First-principles data

DFT (PBEsol) run on TiSi3O8 [Pmmm] (remark: without LO-TO splitting) finished: highest Γ-point phonon frequency = 917 cm⁻¹
DFT (r2SCAN) run on rhombohedral Na2SiSeO6 [R3] finished: calculated energy gap = 3.63 eV
DFT (PBEsol) run on monoclinic Cd2Zn2S3Se [Pm] finished: speed of sound (shear waves, polycrystal) = 2.173 km/s, Debye temperature from elastic constants = 257.0 K
LAK run on trigonal TiSi2O6 [P-31m] finished: cell volume per atom = 8.7 Å³/atom
DFT (r2SCAN) run on tetragonal La3Zn2Sn [P4/mmm], on the lattice of La3Zn2Al finished: mean density of states in a window of roughly ±0.2 eV centred on EF = 0.850 states/eV per atom, direction-averaged Drude plasma frequency = 3.631 eV, in-plane Drude plasma frequency = 3.792 eV, Drude plasma frequency for light polarized along c = 3.285 eV, direction-averaged ρλ = 17.94 10⁻¹⁶ Ω m², resistivity–mean free path product in the basal plane = 17.04 10⁻¹⁶ Ω m²
DFT (r2SCAN) run on chalcopyrite zinc tin arsenide (remark: without LO-TO splitting) finished: highest Γ-point phonon frequency = 236 cm⁻¹
evGW0@PBEsol run on CaCdNH [P63mc] finished: calculated minimum direct band gap = 2.160 eV
hybrid DFT (HSE06) run on CsNa2Au3Bi2 [R-3m] finished: cell volume per atom = 31.1 Å³/atom
DFT (r2SCAN) run on tetragonal Hf2SnAs3 [P-4m2], on the lattice of Hf2GeAs3 finished: calculated energy gap = 0.00 eV
DFT (PBEsol) run on monoclinic BeCd4Se2Te3 [Cm] finished: directionally averaged hole effective mass (harmonic mean) = 0.200 m0
DFT (r2SCAN) run on hexagonal Sc4InN2S [P-6m2] (remark: doubtful) finished: electrical resistivity at 300 K = 28.2 micro-ohm cm
r2SCAN+rVV10 run on orthorhombic WNi2 [Immm] finished: enthalpy of formation = -0.04 eV/atom
DFT (r2SCAN) run on hexagonal SrHOI [P63mc], -3% biaxial strain in the (0001) plane, other dimensions held finished: static dielectric constant κ = 6.6
MACE-MPA-0 (machine-learned potential) run on trigonal BaMg2P2O8 [P-3] (remark: without LO-TO splitting) finished: highest Γ-point phonon frequency = 1129 cm⁻¹
PET-OMat-S (machine-learned potential) run on orthorhombic Cu2ZnGeS2Se2 [Fmm2] finished: cell volume per atom = 20.7 Å³/atom
MACE-MPA-0 (machine-learned potential) run on triclinic CsRbHOCl [P1], +0.75% biaxial strain in the (001) plane finished: lowest ω_opt(Γ) (< 0 if imaginary) = 37.29 cm⁻¹